Simulation summary

rev-vdW-DF2 predicts that atomic hydrogen on the silicon-terminated (112) face of tetragonal WSi2 precovered with fluorine at 12.1 atoms/nm² (supercell area of 1.24 nm²) (remark: the surface itself rearranges; the layer has a lower arrangement that the search missed; the search may have missed a lower arrangement of the layer; may include a further rebuilding of the surface) has a smallest bond length between H of the adsorbate and Si of the surface of 1.55 angstrom. rev-vdW-DF2 predicts that H* on Si-terminated NbSi2(10-12) pre-covered with 11.7 H nm⁻² (supercell area of 1.53 nm²) has a smallest bond length between H of the adsorbate and Si of the surface of 1.67 angstrom and a smallest bond length between H of the adsorbate and Nb of the surface of 1.94 angstrom. r²SCAN+rVV10 predicts that H2 adsorbed on bare β-Si3N4(0001) (coverage 0.67 per nm², reacted: split into H (on N) and H (on Si), 1 H-H bond opened) (remark: the surface is metastable, as it has a lower form) has a shortest H_ads–Si_surf bond distance of 1.48 angstrom and a shortest H_ads–N_surf bond distance of 1.02 angstrom.